Calculated properties

compound, symmetry, method, remark, energy of mixing from WTiSn2S8 and WTiZr2S8 in the C2/m structure [meV/atom]
triclinic S8 Sn1 Ti1 W1 Zr1, P1̄, PET-MAD-S 1.6 (machine-learned potential), doubtful: the cell and its end members may not have kept one structure, 1.991